Calculated properties

BN (F-43m), C on N's site next to S on N's site, charge 0, Cs symmetry, atom: the defect's C, with 4 B as neighbours / HSE06 at r2SCAN's lattice / single-atom (Einstein) wavenumber (stiffest axis, with all other atoms held): 1038 cm-1
4H-SiC, pair made of P replacing C and vanadium replacing Si, 4H polytype, charge +2, C3v symmetry, atom: the defect's P, with 3 Si and 1 V as neighbours / PBEsol at r2SCAN's lattice / single-atom (Einstein) wavenumber (stiffest axis, with all other atoms held): 429 cm-1
monoclinic ZrO2 (P21/c), Ga on Zr's site next to Si on Zr's site, charge -1, C1 symmetry, atom: the defect's Si, with 4 O as neighbours / r2SCAN meta-GGA / single-atom (Einstein) wavenumber (stiffest axis, with all other atoms held): 659 cm-1 / single-atom (Einstein) wavenumber (middle axis, with all other atoms held): 626 cm-1 / single-atom (Einstein) wavenumber (softest axis, with all other atoms held): 532 cm-1
ordered Hf0.5Zr0.5O2 (Pc, #7), S replacing O, polar orthorhombic phase, Hf and Zr in alternate (001) planes, charge -1, at a 3-fold site of O, C1 symmetry, atom: the defect's S, with 2 Zr, 2 Hf and 5 O as neighbours / HSE06 at r2SCAN's lattice / single-atom (Einstein) wavenumber (stiffest axis, with all other atoms held): 493 cm-1